First-principles data

rhombohedral Ni₃C
functional: PBEsol+DMFT
maximum dynamically screened moment of a d shell in the paramagnetic state: 0.058 μ_B
max. d-shell μ_inst: 1.051 μ_B
m*/m_band: 1.357

Mn₄N in No. 221, biaxially strained by +3% in the (110) plane
functional: PBEsol+DMFT
maximum dynamically screened moment of a d shell in the paramagnetic state: 3.327 μ_B
max. d-shell μ_inst: 3.562 μ_B

Rh₄Au₂Ni₅ in No. 2, lattice fixed to that of Co₂Rh₄Ni₅
functional: PBEsol+DMFT
maximum dynamically screened moment of a d shell in the paramagnetic state: 0.229 μ_B
max. d-shell μ_inst: 1.258 μ_B
m*/m_band: 1.589

Mn2Nb2Cr3Ru in Pmmm
functional: PBEsol+DMFT
maximum dynamically screened moment of a d shell in the paramagnetic state: 2.875 μ_B
max. d-shell μ_inst: 3.236 μ_B

CdCr2VO6 in R3, R3 order with 75% unlike pairs
functional: PBEsol+DMFT
maximum dynamically screened moment of a d shell in the paramagnetic state: 2.906 μ_B
max. d-shell μ_inst: 3.057 μ_B

HfNb₃O₆ in No. 148
functional: PBEsol+DMFT
maximum dynamically screened moment of a d shell in the paramagnetic state: 0.000 μ_B
max. d-shell μ_inst: 1.516 μ_B

NbWCo10 in P312, at 1.5 GPa
functional: PBEsol+DMFT
maximum dynamically screened moment of a d shell in the paramagnetic state: 0.475 μ_B
max. d-shell μ_inst: 1.733 μ_B
m*/m_band: 1.685

VW₃Se₈ in No. 25, biaxially strained by -1.5% in the (010) plane
functional: PBEsol+DMFT
maximum dynamically screened moment of a d shell in the paramagnetic state: 0.366 μ_B
max. d-shell μ_inst: 1.843 μ_B
m*/m_band: 1.248

L12 FePd₃, -0.8% axial strain in the [110] direction
functional: PBEsol+DMFT
maximum dynamically screened moment of a d shell in the paramagnetic state: 2.974 μ_B
max. d-shell μ_inst: 3.084 μ_B

Cr2S3Se in P3m1, +1% biaxial strain in the (0001) plane, other dimensions held
functional: PBEsol+DMFT
maximum dynamically screened moment of a d shell in the paramagnetic state: 0.141 μ_B
max. d-shell μ_inst: 1.967 μ_B

TiVCr₂N₄ in No. 25, at 4.5 GPa
functional: PBEsol+DMFT
maximum dynamically screened moment of a d shell in the paramagnetic state: 2.260 μ_B
max. d-shell μ_inst: 2.661 μ_B

Ba₂PdNiSb₂ in No. 187, biaxially strained by +1.2% in the (0001) plane
functional: PBEsol+DMFT
maximum dynamically screened moment of a d shell in the paramagnetic state: 0.632 μ_B
max. d-shell μ_inst: 1.006 μ_B
m*/m_band: 2.739